DFT results

r2SCAN gives Mn12Ge4N3 (space group P4/m) a calculated energy band gap of 0.0 eV. r2SCAN+rVV10 gives NbWB₂ (space group Amm2) a bulk modulus B0 of 319 GPa.